First-principles data

crystal	symmetry	system	theory	remark	E_form [eV/atom]	lab value
L12 ZrIr3	-	-	PW91	doubtful: it includes the strain energy of another functional's geometry	-0.75	-
AlIn2Ga3N6	#12	-	PET-OMat-S (machine-learned potential)	-	-0.06	-
fluorite-type CoSi2	-	-	DFT (LDA)	doubtful: it includes the strain energy of another functional's geometry	-0.51	formation enthalpy = -24.6 kcal/mol, or -0.356 eV/atom (298 K)
Hf2TiC3	#71	-	PET-OMat-S (machine-learned potential)	-	-0.92	-
SnGeSi5C5	#8	-	DFT (LDA)	doubtful: it includes the strain energy of another functional's geometry	0.63	-
Ag4Al	#166	-	DFT-PBEsol	-	-0.04	-
AlInBPAs2	#20	-	PBE+D3	doubtful: it includes the strain energy of another functional's geometry	-0.08	-
Zn2GeP2Cl2	C2	sheet, 1 layer	PBE+D3(BJ)	-	-0.19	-
MgSbSe3	#148	two-dimensional (2D) nanosheet, 1-layer-thick film	PBE+D3(BJ)	-	-0.39	-
Ti4MoWNi2Si8	#8	-	PET-OMat-S (machine-learned potential)	-	-0.43	-
gamma-Nb4N3	I4/mmm	-	DFT-PBEsol	-	-1.21	-
Rb2Sn2Cl5Br	#65	-	PET-OMat-S (machine-learned potential)	-	-1.53	-
Cs3RbH4	#221	-	DFT-PBE	doubtful: it includes the strain energy of another functional's geometry	-0.15	-
alpha-CsCl	#221	-	SevenNet-0 (machine-learned potential)	-	-1.98	formation enthalpy = -442.8 kJ/mol (298 K)
ScAlB10N12	#44	-	PET-OMAD-S+D3(BJ) (machine-learned potential)	-	-1.11	-
In3Ga3AsPSb4	#8	-	MACE-MPA-0+D3(BJ) (machine-learned potential)	-	-0.11	-
Na6BiSbO8	#3	-	DFT-PBE	-	-1.53	-
In3Ga3PAs5	#25	-	PBEsol+D3	-	-0.25	-
Sr2CaMgC4O12	#6	-	DFT-PBE	-	-2.22	-
WS2	P63/mmc	-	DFT (LDA)	-	-1.05	formation enthalpy = -259.4 kJ/mol (C7, 298.15 K)
Ni5Pd3Si2Ge6	#6	-	DFT-r2SCAN	-	-0.33	-
tolbachite (CuCl2)	#12	-	r2SCAN+D3(BJ)	-	-0.76	formation enthalpy = -220.1 kJ/mol (298 K)
In6Al4As8SbP	#1	-	DFT-PBEsol	-	-0.26	-
BiSbSe2I2	#26	two-dimensional (2D) nanosheet, 1-layer-thick film	DFT-PBE	doubtful: it includes the strain energy of another functional's geometry	-0.41	-